Simulation summary

VFeSb (P-3m1, no. 164) | DFT (r2SCAN) | site-projected magnetic moment of Fe: 2.29 Bohr magnetons | site-projected magnetic moment of Sb: 0.04 Bohr magnetons
Ba6PtAu2 (P2_1/c, no. 14), 197Au Mössbauer spectrum | DFT (r2SCAN) | nuclear quadrupole splitting of Au: -1.22 mm/s | EFG tensor eigenvalue V_zz for Au: -11.5 ×10²¹ V/m² | EFG asymmetry parameter η at the Au site: 0.03
Ti3Se4 (C2/m, no. 12), Ti 2p XPS peak, reference: titanium, in space group 194 | DFT (r2SCAN) | binding energy shift ΔE_B: -0.13 eV | core-hole screening contribution to the binding energy shift: -0.85 eV
amorphous cobalt-niobium-boron (71 at.% Co, 13 at.% Nb and 16 at.% B) | DFT (r2SCAN) (remark: a learned potential made the glass; the density missed its lab check) | mean coordination by solid-angle shells: 12.120 | mean bond length by solid-angle shells: 2.483 Å
YTiGe (I4/mmm) | DFT-PBEsol | a-axis resistivity at 300 K: 73 μΩ·cm | ρ (I ∥ c) at 300 K: 83 μΩ·cm
silver indium tungstate (P2/c, no. 13), antisite tungsten on the indium sublattice (W_In), at the chemical potential limit most favorable to the defect | r²SCAN with HSE06 band edges (remark: further charges may be stable) | defect formation energy ΔH_D,q (q = +3, E_F = E_V): -2.42 eV | defect formation energy ΔH_D,q (q = +2, E_F = E_V): -0.68 eV | defect formation energy ΔH_D,q (q = +1, E_F = E_V): 1.61 eV | defect formation energy ΔH_D,q (q = 0, E_F = E_V): 4.43 eV
BaBiTe2F (P4/nmm) | r²SCAN shifted to the HSE06 gap + spin-orbit coupling | photon energy hν at the 10 per micron onset of direct absorption: 0.82 eV
SrNi2F8 (C2, no. 5) | r²SCAN+U | one-dimensional r.m.s. amplitude of vibration of strontium atoms at 298 K: 0.103 Å | one-dimensional r.m.s. amplitude of vibration of nickel atoms at 298 K: 0.080 Å | one-dimensional r.m.s. amplitude of vibration of fluorine atoms at 298 K: 0.112 Å
Ca4AgZn (P4/mmm, no. 123) | DFT (r2SCAN) | density of electronic states at ε_F: 0.58 per eV per atom
cubic potassium hexabromoplatinate | HSE06 + spin-orbit coupling | undoped Seebeck coefficient at 900 K: -689 uV/K
amorphous Bi25Ta10.7O64.3 | DFT (r2SCAN) (remark: a learned potential made the glass) | ε(0): 30.680
rubidium hexafluoronickelate(IV) (Fm-3m, no. 225), positive charge carriers (holes) | HSE06 + spin-orbit coupling (remark: The holes are so heavy that they may hop rather than move in bands, which the calculation assumes) | thermopower at 900 K for a doping level of 1e+18 cm⁻³: 956 uV/K | thermopower at 900 K for a doping level of 1e+19 cm⁻³: 757 uV/K | thermopower at 900 K for a doping level of 1e+20 cm⁻³: 559 uV/K | thermopower at 900 K for a doping level of 1e+21 cm⁻³: 361 uV/K